DFT results

compound	space group	system	functional	remark	result
cubic Al1 Be4 Co1	No. 216	-	DFT-r2SCAN	-	shear modulus 176 GPa; Young's modulus 386 GPa
monoclinic O5 Sc2 Zr1	No. 15	-	DFT-r2SCAN	-	energy of formation -3.76 eV/atom
monoclinic Au7 Cu11 Si2	No. 5	-	DFT-r2SCAN	-	energy of formation -0.03 eV/atom
triclinic C4 Li1 Na3 O8	No. 2	-	r²SCAN+rVV10	-	volume 10.8 Å³/atom
Ga2Al4O8(O2)	Pnnm	-	DFT-HSE06	-	computed band gap 5.67 eV
Nb2FeAl3	P63/mmc	-	DFT-r2SCAN	-	mean energy of a set of vacancies 2.44 eV
trigonal Dy1 La3 Ni4	No. 156	-	DFT-r2SCAN	4f moments left out	net moment 0.01 μB/atom
Co9Ge	Cmmm	(010) surface	RPBE	-	adsorption energy of N by RPBE -0.63 eV; adsorption energy of O by RPBE -0.22 eV; adsorption energy of N less that of O by RPBE -0.41 eV
orthorhombic Cs5 Pt1 Rb1 Te2	No. 38	(131) surface plane	r²SCAN+rVV10	-	surface energy 0.31 J/m2
monoclinic Ca2 Ge1 I2 Sr1	No. 12	-	r²SCAN+rVV10	-	net moment 0.00 μB/atom
tetragonal Ho1 Sc1 Se1	No. 129	-	a learned potential, on a structure that the potential relaxed and DFT didn't	-	volume by a learned potential, on a structure that it relaxed and DFT didn't 24.10 Å³ per atom; formation energy by a learned potential, on a structure that it relaxed and DFT didn't -1.310 eV per atom; energy above rivals by a learned potential, on a structure that it relaxed and DFT didn't 33 meV per atom
orthorhombic O3 Pd1 Sr1	No. 62	-	r²SCAN+rVV10	-	energy of formation -1.65 eV/atom
NaSbO2(OH)2	C2/m	-	r²SCAN+rVV10	-	energy of formation -1.52 eV/atom
Cs2SiP2	Ibam	-	DFT-HSE06	-	net moment 0.00 μB/atom
Cs4MgS3	P-1	-	r²SCAN+rVV10	-	net moment 0.00 μB/atom
monoclinic Ce1 La2 O10 Ti2 Y1	No. 6	-	DFT-PBEsol	-	energy of formation -3.42 eV/atom